Computed values

HSE run on alpha-quartz silicon dioxide, under uniaxial strain of -1.5% in the [1-100] direction finished: calculated band gap = 7.63 eV [experiment: unstrained SiO2 (hexagonal, P3121): band gap = 8.9 eV (direct)]
GGA-PBE run on orthorhombic CdBeF4 (Cmmm) finished: harmonic average of the effective mass of holes over crystal directions = 1.447 m0
r²SCAN run on orthorhombic InS (Pnnm), started as Pnnm (remark: doubtful: it relaxed to a cell whose proportions differ from the given one's by over 8%) finished: Voigt–Reuss–Hill shear modulus = 19.56 GPa, Young's modulus (Voigt–Reuss–Hill average) = 47.34 GPa, Voigt-Reuss-Hill Poisson ratio ν_VRH = 0.210, longitudinal sound velocity vl (polycrystalline) = 3.295 km s⁻¹, polycrystalline transverse sound velocity = 1.995 km s⁻¹
rev-vdW-DF2 run on trigonal Sn2Si4C3Ge3 (P3m1) finished: volume = 17.2 Å³ per atom
PET-OMAD-S (machine-learned potential) run on cubic LAO (Pm-3m), uniaxial ε_[110] = +2%, ε⊥ = 0 (remark: without LO-TO splitting) finished: highest-frequency Γ mode without LO–TO splitting = 647 cm^-1
DFT-LDA run on cubic Fe4C (Pm-3m) finished: formation enthalpy = 0.07 eV/atom
TASK run on rhombohedral Al2AsSb (R3m), under 2 GPa pressure finished: calculated Eg (direct) = 1.882 eV
CHGNet 0.3.0 (machine-learned potential) run on tetragonal In2MnF4 (I4/mmm) finished: Voigt–Reuss–Hill shear modulus = 9.03 GPa, Young's modulus (Voigt–Reuss–Hill average) = 25.01 GPa, elastic stiffness c11 = 63.48 GPa, elastic stiffness c12 = 0.90 GPa, elastic stiffness c13 = 39.73 GPa, elastic stiffness c33 = 88.07 GPa
PBE0@PBE run on orthorhombic In5P4As (Imm2) finished: calculated band gap = 1.40 eV
MACE-MPA-0 (machine-learned potential) run on CTiO4 (I41/amd) finished: volume = 8.7 Å³ per atom
revPBE run on cubic Gd3AlB (Pm-3m) finished: magnetization M = 4.41 μB/atom
GGA-PBEsol run on rhombohedral Cs2Cd2Br3F3 (R-3m) finished: elastic stiffness c13 = 26.39 GPa, elastic stiffness c33 = 60.50 GPa, elastic stiffness c44 = 18.06 GPa, Voigt-Reuss-Hill Poisson ratio ν_VRH = 0.293, longitudinal sound velocity vl (polycrystalline) = 3.578 km s⁻¹, polycrystalline transverse sound velocity = 1.937 km s⁻¹
PW91 run on rhombohedral Sn2LaTaO6 (R-3) finished: volume = 15.6 Å³ per atom
r²SCAN run on vanadium diselenide, atomically thin sheet, both in-plane lattice constants changed by +2.4% (remark: not the ground state) finished: spin polarization near EF = 83.01 %, maximum local spin moment = 1.297 μB, E(ε) − E(0) = 10.83 meV/atom, average in-plane stress (tensile positive) = 1.970 N/m
GGA-PBE run on orthorhombic HfSnO4 (Cmmm) finished: volume = 12.7 Å³ per atom
HSE06@PBE run on rhombohedral Li2BiAsO6 (R3) finished: calculated band gap = 3.16 eV
DFT-LDA run on trigonal Ge2PbC3 (P3m1), under uniaxial strain of -2.25% in the [0001] direction finished: volume = 13.3 Å³ per atom
MS2 run on cubic In4PAs3 (P-43m) finished: volume = 27.6 Å³ per atom
MACE-MPA-0 (machine-learned potential) run on CsSnI2Br (P4/mmm), Pmmm order finished: configurational energy (P4/mmm ordering taken as zero) = 0.000 meV/atom
r²SCAN run on orthorhombic MgPb (Pmma), +3% biaxial strain parallel to (001) finished: volume = 25.9 Å³ per atom
r²SCAN run on orthorhombic InGaAlP3 (Imm2), +2% biaxial strain parallel to (001) finished: CBM effective mass = 0.23 m0
PET-OMat-S (machine-learned potential) run on monoclinic HfMoN (Pm) finished: Voigt–Reuss–Hill shear modulus = 115.4 GPa, Young's modulus (Voigt–Reuss–Hill average) = 295.4 GPa, Voigt-Reuss-Hill Poisson ratio ν_VRH = 0.280, longitudinal sound velocity vl (polycrystalline) = 5.679 km s⁻¹, polycrystalline transverse sound velocity = 3.142 km s⁻¹, θD from elastic constants = 436.0 K
r²SCAN run on Al2Co (P4/mmm) finished: average DOS within approximately ±0.4 eV of the Fermi level = 0.394 states/eV per atom
SevenNet-l3i5 (machine-learned potential) run on monoclinic CuIn2Al3O8 (Cm), -0.8% biaxial strain parallel to (001) finished: E(ε) − E(0) = 1.043 meV/atom, ⟨σ∥⟩ (tension positive) = -1.834 GPa